Calculated properties

[r2SCAN ΔSCF on r2SCAN+rVV10 geometries] bare Si(100), with buckled dimers (p(2×2)), N atom (bonded to N, and to Si of the surface) of intact adsorbed N2O, coverage 0.85 per nm² (remark: at best metastable, as a reacted form is lower; less sure, as electrons probably drifted into a level that the hole pulls down): N 1s BE (vs. E_vac of the adsorbate-free surface, one-point calibration to experiment) = 402.44 eV